Computed values

1. Al3Co4Si (space group P4/mmm): r2SCAN mean Bader basin volume (Co) 15.9 Å³, mean Bader basin volume (Al) 4.9 Å³, mean Bader basin volume (Si) 10.5 Å³
2. Ag4PdCa (space group F-43m): r2SCAN mean Bader basin volume (Ca) 13.7 Å³, mean Bader basin volume (Pd) 24.1 Å³, mean Bader basin volume (Ag) 19.3 Å³
3. RbInH2 (space group Pnma): r2SCAN mean Bader basin volume (Rb) 29.6 Å³, mean Bader basin volume (In) 30.1 Å³, mean Bader basin volume (H) 14.9 Å³
4. C22H16N6O10Zn (space group P-1): r2SCAN+rVV10 mean Bader basin volume (Zn) 9.6 Å³, mean Bader basin volume (C) 9.6 Å³, mean Bader basin volume (O) 17.1 Å³, mean Bader basin volume (N) 11.1 Å³, mean Bader basin volume (H) 4.9 Å³
5. TeBr4 (space group C2/c): r2SCAN+rVV10 mean Bader basin volume (Te) 20.3 Å³, mean Bader basin volume (Br) 36.6 Å³
6. FrLaZnTe3 (space group Cmcm): r2SCAN+rVV10 mean Bader basin volume (Fr) 44.8 Å³, mean Bader basin volume (La) 23.1 Å³, mean Bader basin volume (Zn) 17.3 Å³, mean Bader basin volume (Te) 49.7 Å³
7. C26H27NO4 (space group P1): r2SCAN+rVV10 mean Bader basin volume (C) 9.8 Å³, mean Bader basin volume (H) 6.6 Å³, mean Bader basin volume (O) 15.3 Å³, mean Bader basin volume (N) 10.3 Å³
8. C32H28N2O6S2 (space group P-1): r2SCAN+rVV10 mean Bader basin volume (C) 9.4 Å³, mean Bader basin volume (H) 6.7 Å³, mean Bader basin volume (O) 16.0 Å³, mean Bader basin volume (N) 11.1 Å³, mean Bader basin volume (S) 24.3 Å³
9. Ti6O2N (space group Pnnm): r2SCAN mean Bader basin volume (Ti) 13.0 Å³, mean Bader basin volume (O) 9.8 Å³, mean Bader basin volume (N) 11.3 Å³
10. KUSiO5(OH) (space group P21): r2SCAN mean Bader basin volume (K) 20.6 Å³, mean Bader basin volume (U) 14.2 Å³, mean Bader basin volume (H) 2.2 Å³, mean Bader basin volume (Si) 2.9 Å³, mean Bader basin volume (O) 17.1 Å³
11. ZnPtLa (space group Pnma): r2SCAN mean Bader basin volume (La) 21.3 Å³, mean Bader basin volume (Pt) 27.0 Å³, mean Bader basin volume (Zn) 16.1 Å³
12. CoRh5Ir6 (space group Immm): r2SCAN mean Bader basin volume (Co) 9.6 Å³, mean Bader basin volume (Rh) 13.0 Å³, mean Bader basin volume (Ir) 15.1 Å³
13. NbY2La3N6 (space group C2/m): r2SCAN mean Bader basin volume (La) 19.3 Å³, mean Bader basin volume (Y) 13.2 Å³, mean Bader basin volume (Nb) 11.3 Å³, mean Bader basin volume (N) 14.7 Å³
14. Cr5Si3B (space group P63/mcm): r2SCAN mean Bader basin volume (Cr) 9.7 Å³, mean Bader basin volume (Si) 14.0 Å³, mean Bader basin volume (B) 8.8 Å³
15. Cr3Mg2LuS8 (space group R-3m): r2SCAN mean Bader basin volume (Lu) 13.2 Å³, mean Bader basin volume (Mg) 6.5 Å³, mean Bader basin volume (Cr) 10.0 Å³, mean Bader basin volume (S) 27.9 Å³
16. Ba4IrCuZn2 (space group P-6m2): r2SCAN+rVV10 mean Bader basin volume (Ba) 46.7 Å³, mean Bader basin volume (Ir) 33.2 Å³, mean Bader basin volume (Cu) 25.2 Å³, mean Bader basin volume (Zn) 22.7 Å³